Computed values

Task: estimate the r²SCAN+rVV10 result for the reaction MoO2(acac)2 → MoO(acac)2* + O* (MoO2(acac)2 = bis(acetylacetonato)dioxomolybdenum) at a full inhibitor layer of butanethiol (bound by BuSH → C4H9S* + ½ H2; 6.1 per nm²), less one molecule per cell, on pristine W(110) (cell footprint 1.48 nm²) (remark: the inhibitors move aside, over an unknown barrier; the reference layer relaxed to a lower form).
Answer: Bader charge of the reacting W atom at the transition state 0.32 e, Bader charge of the reacting Mo atom at the transition state 1.59 e and Bader charge of the reacting O atom at the transition state -1.17 e